HSE06-D3//r2SCAN+rVV10 predicts that NH2 on the fluorinated anatase TiO2(101) surface, terminal F 5.2 nm⁻², bridging F 5.2 nm⁻² (molecular adsorption, coverage 0.86 nm⁻²) (remark: not checked against measurements) has an Ead (negative values indicate attraction to the surface) of -0.40 eV.

RPBE gives CH2 adsorbed on bare TiSi2(001), Strukturbericht type C54 (molecular adsorption, coverage 0.64 nm⁻²) (remark: not checked against measurements; the thin slab distorts; the surface is metastable, as it has a lower form) an Ead (negative values indicate attraction to the surface) of -4.08 eV.

HSE06-D3//r2SCAN+rVV10 predicts that iPrOH adsorbed on amorphous SiO2 with 4.1 Si-CH3 per nm² (molecular adsorption, coverage 0.69 nm⁻²) (remark: not checked against measurements; one small patch, and a learned potential made the glass) has an Ead (negative values indicate attraction to the surface) of -0.57 eV.

RPBE-D3//r2SCAN+rVV10 gives Si2Cl6 adsorbed on H-terminated Si(111), with one H on each top Si atom (molecular adsorption, coverage 0.87 nm⁻²) (remark: not checked against measurements) an Ead (negative values indicate attraction to the surface) of -0.35 eV.

rev-vdW-DF2 gives O3 adsorbed on the bare (111) facet of Ir (molecular adsorption, coverage 0.98 nm⁻²) (remark: the same calculation in r2SCAN+rVV10 missed its lab check; at best metastable, as a reacted form is lower in r2SCAN+rVV10) an Ead (negative values indicate attraction to the surface) of -2.54 eV.

optB88-vdW//rev-vdW-DF2 predicts that Al(Me-amd)Cl2 adsorbed on Al/Ir-terminated IrAl(110) (Me-amd: N,N'-dimethylacetamidinate) (remark: the same calculation in rev-vdW-DF2 missed its lab check) has an adsorption energy, with more negative values meaning stronger binding of -2.15 eV and an E_form (ref. Al(s), CH4(g), NH3(g), HCl(g), H2(g)) of -1.56 eV.

ωB97M-V//r2SCAN+rVV10 predicts that SiMe3Cl adsorbed on aminated monoclinic HfO2(001), with 3.8 bridging NH2 and 3.8 bridging OH per nm² (molecular adsorption, coverage 0.95 nm⁻²) (remark: not checked against measurements; the surface is metastable, as it has a lower form; at best metastable, as a reacted form is lower in r2SCAN+rVV10) has an Ead (negative values indicate attraction to the surface) of -0.59 eV.

rev-vdW-DF2//r2SCAN+rVV10 gives adsorbed C2H2 on amorphous Al2O3 at an OH coverage of 7.2 groups per nm² (molecular adsorption, coverage 0.90 nm⁻²) (remark: not checked against measurements; one small patch, and a learned potential made the glass; the surface is metastable, as it has a lower form; at best metastable, as a reacted form is lower in r2SCAN+rVV10) an Ead (negative values indicate attraction to the surface) of -0.40 eV.

r2SCAN+rVV10 predicts that Mo(NMe2)4 adsorbed on bare RuO2(110) (molecular adsorption, coverage 0.85 nm⁻²) (remark: this method missed its lab check; the slab's magnetism is unchecked; the slab's magnetism is probably much exaggerated; at best metastable, as a reacted form is lower in r2SCAN+rVV10) has an Ead (negative values indicate attraction to the surface) of -4.43 eV.

vdW-DF2 predicts that Pt(MeCp)Me3 adsorbed on bare θ-TaN(0001), ending in Ta (coverage 1.12 per nm², intact) (remark: the same calculation in r2SCAN+rVV10 missed its lab check; partly dissociated, with a bond stretched by over 18%; the surface is metastable, as it has a lower form; at best metastable, as a reacted form is lower in r2SCAN+rVV10) has an Ead (negative values indicate attraction to the surface) of -1.27 eV.

optB88-vdW//rev-vdW-DF2 gives HMe-amd adsorbed on Si-terminated IrSi(011) (axes b < a < c) (HMe-amd: N,N'-dimethylacetamidine) (remark: the same calculation in rev-vdW-DF2 missed its lab check) an adsorption energy, with more negative values meaning stronger binding of -2.23 eV and an E_form (ref. CH4(g), NH3(g), H2(g)) of 2.26 eV.

vdW-DF2 gives Co(acac)2 on the bare copper (111) surface (molecular adsorption, coverage 0.67 nm⁻²) (remark: the same calculation in r2SCAN+rVV10 missed its lab check) an Ead (negative values indicate attraction to the surface) of -1.32 eV.

rev-vdW-DF2//r2SCAN+rVV10 predicts that AlCl3 on a suspended single layer of WS2 (molecular adsorption, coverage 0.72 nm⁻²) (remark: not checked against measurements; counts from the monomer, though the vapour can be largely dimers) has an Ead (negative values indicate attraction to the surface) of -0.68 eV.

RPBE-D3//r2SCAN+rVV10 predicts that atomic O on the (10-10) face of β-Si3N4 with 4.5 NH2 and 4.5 NH per nm² (surface concentration 0.76E14 cm-2) (remark: not checked against measurements; at best metastable, as a reacted form is lower in r2SCAN+rVV10; a bond of the surface opens) has an Ead (negative values indicate attraction to the surface) of -2.78 eV and an adsorption energy relative to ½ O2 of 0.11 eV.

RPBE//rev-vdW-DF2 predicts that O2 on CO-precovered Rh(111) (6.0 CO/nm²) (periodic surface cell of 1.01 square nanometres) (remark: the same calculation in rev-vdW-DF2 missed its lab check on clean surfaces) has an adsorption energy, with more negative values meaning stronger binding of -0.67 eV.

vdW-DF2 gives Hf(NMe2)4 adsorbed on bare NiSi(010), in the setting Pnma, whose b is the shortest axis (molecular adsorption, coverage 0.44 nm⁻²) (remark: not checked against measurements; partly dissociated, with a bond stretched by over 18%; the thin slab distorts; the surface is metastable, as it has a lower form) an Ead (negative values indicate attraction to the surface) of -1.83 eV.

ωB97M-V//r2SCAN+rVV10 gives N2 adsorbed on a free monolayer of h-BN (coverage 0.74 per nm², intact) (remark: not checked against measurements) an Ead (negative values indicate attraction to the surface) of -0.12 eV.

optB88-vdW//rev-vdW-DF2 predicts that HCl adsorbed on the Ru(0001) surface precovered with 6.9 × 10^14 Cl atoms/cm² (periodic surface cell of 1.02 square nanometres) (remark: the same calculation in rev-vdW-DF2 missed its lab check on clean surfaces; an adsorbed state may be short-lived) has an adsorption energy, with more negative values meaning stronger binding of -0.22 eV.

rev-vdW-DF2 predicts that BH3 on Mo(110) (remark: this method missed its lab check) has an adsorption energy, with more negative values meaning stronger binding of -2.97 eV.

HSE06-D3//r2SCAN+rVV10 predicts that InMe3 adsorbed on bare hexagonal La2O3(0001) (coverage 0.83 per nm², intact) (remark: not checked against measurements) has an Ead (negative values indicate attraction to the surface) of -1.95 eV.

r2SCAN+rVV10 gives SiH2Cl2 adsorbed on fluorinated monoclinic ZrO2(-111), with 18.0 F per nm² (coverage 0.75 per nm², intact) (remark: not checked against measurements; the surface is metastable, as it has a lower form) an Ead (negative values indicate attraction to the surface) of -0.45 eV.

RPA+rSE@PBEsol//r2SCAN+rVV10 gives AlCl3 on a fluorinated β-Ga2O3(010) slab with 2.9 terminal and 8.7 bridging F per square nanometre (molecular adsorption, coverage 0.73 nm⁻²) (remark: not checked against measurements; counts from the monomer, though the vapour can be largely dimers; the surface is metastable, as it has a lower form) an Ead (negative values indicate attraction to the surface) of -2.36 eV.

ωB97M-V//r2SCAN+rVV10 gives Ti(NMe2)4 adsorbed on hydroxylated bixbyite Y2O3(111), with 3.1 bridging OH per nm² (molecular adsorption, coverage 0.52 nm⁻²) (remark: not checked against measurements) an Ead (negative values indicate attraction to the surface) of -1.90 eV.

rev-vdW-DF2 predicts that HCOOH adsorbed on TiN(111), with a full layer of O in the places of the next N (coverage 1.08 per nm², intact) (remark: not checked against measurements; an idealized termination; at best metastable, as a reacted form is lower in r2SCAN+rVV10; a bond of the surface opens) has an Ead (negative values indicate attraction to the surface) of -0.58 eV.

RPBE-D3//r2SCAN+rVV10 gives Hf(OMe)4 adsorbed on Si0.5Ge0.5(100)-(2×1), with one H on each dimer atom (molecular adsorption, coverage 0.82 nm⁻²) (remark: not checked against measurements; one random arrangement of the alloy; counts from the monomer, though the vapour can be largely dimers; at best metastable, as a reacted form is lower in r2SCAN+rVV10) an Ead (negative values indicate attraction to the surface) of -0.52 eV.

HSE06-D3//r2SCAN+rVV10 gives SiMe3(NMe2) adsorbed on diamond(100)-(2×1), with one H on each dimer atom (molecular adsorption, coverage 0.99 nm⁻²) (remark: not checked against measurements) an Ead (negative values indicate attraction to the surface) of -0.55 eV.

rev-vdW-DF2//r2SCAN+rVV10 gives clean In0.5Ga0.5As(110) with adsorbed CF2 (molecular adsorption, coverage 0.69 nm⁻²) (remark: the same calculation in r2SCAN+rVV10 missed its lab check; the alloy is an ordered stand-in; a bond of the surface opens) an Ead (negative values indicate attraction to the surface) of -1.35 eV.

RPBE-D3//r2SCAN+rVV10 gives HCl precursor or reactant on a fluorinated hexagonal wurtzite ZnO(10-10) surface with 11.9 fluorine atoms per nm² (molecular adsorption, coverage 0.75 nm⁻²) (remark: not checked against measurements; the surface is metastable, as it has a lower form; at best metastable, as a reacted form is lower in r2SCAN+rVV10) an Ead (negative values indicate attraction to the surface) of -0.24 eV.

r2SCAN+rVV10 predicts that MeOH adsorbed on W(110), with half a layer of O in threefold hollows (2×1) (coverage 0.88 per nm², intact) (remark: not checked against measurements) has an Ead (negative values indicate attraction to the surface) of -0.95 eV.

RPBE//rev-vdW-DF2 predicts that MoI3/β-Mo2N(001) (mixed Mo/N termination) (remark: the same calculation in rev-vdW-DF2 missed its lab check; some starts fell apart, so it may be short-lived) has an adsorption energy, with more negative values meaning stronger binding of -3.33 eV and a ΔEf (vs. Mo(s), HI(g), H2(g)) of -2.99 eV.

r2SCAN+rVV10 predicts that CF3COOH on an amorphous Si2N2O substrate functionalized with NH2 (1.7/nm²), OH (3.4/nm²) and NH (3.4/nm²) (molecular adsorption, coverage 0.85 nm⁻²) (remark: not checked against measurements; one small patch, and a learned potential made the glass; the surface is metastable, as it has a lower form; at best metastable, as a reacted form is lower in r2SCAN+rVV10) has an Ead (negative values indicate attraction to the surface) of -1.06 eV.

ωB97M-V//r2SCAN+rVV10 predicts that trimethylindium (TMI) on pristine MgO(100) (molecular adsorption, coverage 0.71 nm⁻²) (remark: not checked against measurements) has an Ead (negative values indicate attraction to the surface) of -1.31 eV.